According to PBE, Cs₃Ag₂AuBi₂ (C2/m, no. 12) has a crystal density of 6.28 g/cc, an E_hull (compound itself excluded from the hull) of 1 meV per atom and a cohesive energy (E_coh) of 2.24 eV/atom.